DFT results

Task: estimate the PET-OMat-S+D3(BJ) (machine-learned potential) result for α-quartz silicon dioxide (+1% uniaxial strain along [0001]).
Answer: lattice thermal conductivity at 300 K, averaged over x, y and z 7.092 W m-1 K-1, κ<sub>lat</sub> ⊥ c at 300 K 5.232 W m-1 K-1, phonon thermal conductivity along the c-axis at 300 K 10.81 W m-1 K-1 and isotropic average of the lattice thermal conductivity tensor at 300 K in the absence of isotopic disorder 7.110 W m-1 K-1
In experiments on unstrained SiO2 (quartz, P3121), the thermal conductivity is 7.1 W/(m K) (polycrystal, 298 K) and the thermal conductivity is 12 W/(m K) (along c, normal conditions). In experiments on unstrained SiO2 (α-quartz, P3121), the thermal conductivity is 7.5 W/(m K) (in the basal plane, 250 K).

Task: estimate the PET-OMAD-S+D3(BJ) (machine-learned potential) result for ZrNBr (zirconium nitride bromide) (space group Pmmn).
Answer: lattice thermal conductivity at 300 K, averaged over x, y and z 6.121 W m-1 K-1 and isotropic average of the lattice thermal conductivity tensor at 300 K in the absence of isotopic disorder 6.196 W m-1 K-1

Task: estimate the DFT-PBEsol result for LiPbSb (space group P4/nmm) (remark: doubtful).
Answer: lattice thermal conductivity at 300 K, averaged over x, y and z 0.960 W m-1 K-1, κ<sub>lat</sub> ⊥ c at 300 K 0.989 W m-1 K-1 and isotropic average of the lattice thermal conductivity tensor at 300 K in the absence of isotopic disorder 0.972 W m-1 K-1

Task: estimate the DFT-PBEsol result for AgScO<sub>2</sub> (space group P6<sub>3</sub>/mmc).
Answer: lattice thermal conductivity at 300 K, averaged over x, y and z 20.82 W m-1 K-1, κ<sub>lat</sub> ⊥ c at 300 K 16.87 W m-1 K-1, phonon thermal conductivity along the c-axis at 300 K 28.74 W m-1 K-1 and isotropic average of the lattice thermal conductivity tensor at 300 K in the absence of isotopic disorder 20.90 W m-1 K-1